Simulation summary

1. Au2GaSn2 (Cmc21), (010) surface, 13.0 Å film: r²SCAN+rVV10 work function 4.27 eV
2. ZrPd<sub>5</sub>Zn<sub>4</sub> (P4/mmm), (101) surface, 11.8 Å thin film: HSE06 (remark: doubtful) work function 4.10 eV
3. MnCo<sub>3</sub> (I4/mmm), (100) surface, 6.9 Å thin film: r²SCAN (remark: doubtful) work function 4.44 eV
4. PdAuAg4 (C2/m), (100) surface, 8.5 Å film: HSE06 work function 3.95 eV
5. LaIr<sub>4</sub>B<sub>4</sub> (P4<sub>2</sub>/n), (001) surface, 5.9 Å thin film: GGA-PBEsol work function 4.40 eV
6. TiSi, (010) film, about 8 Å thick, with Hf for the outermost Ti: r²SCAN+rVV10 work function 3.62 eV
7. UMn<sub>4</sub>P<sub>2</sub> (P4<sub>2</sub>/mnm), (001) surface, 8.9 Å thin film: HSE06 (remark: doubtful) work function 3.95 eV
8. PdCuAsO (P4/nmm), (100) surface, 7.8 Å film: GGA-PBEsol work function 5.08 eV
9. Y3Pt2AgIn3 (P-62m), (10-10) surface, 20.0 Å film: r²SCAN+rVV10+SOC work function 3.57 eV
10. Nb<sub>3</sub>Ru (Cmcm), (001) surface, 6.8 Å thin film: MS-B86bl work function 4.30 eV
11. VPd (P4/nmm), (001) surface, 11.9 Å thin film: r²SCAN work function 4.83 eV
12. ZrTiPd (P4/nmm), (001) surface, 10.5 Å thin film: r²SCAN+rVV10 work function 4.30 eV